Calculations on Co6Mg3AlSi2 in Immm with MS0 yield a formation enthalpy of -0.3 eV per atom.

Calculations on vanadium on the Ti site (next to 3 C) in trigonal Ga2Ti4CN in P-3m1, trigonal (site fraction 1/16) with rMS-RPBEl yield a DOS within ~0.4 eV of EF of 0.392 states/eV per atom.

With DFT-PBEsol, we obtain for the (100) monoclinic Ag5Zr surface in C2/m, monoclinic (13.1-Å-thick slab) a work function Φ of 4.5 eV.

With rVV10, we obtain for MoReS4 in Pm (remark: without LO-TO splitting) an ω_max(Γ) of 422 cm⁻¹.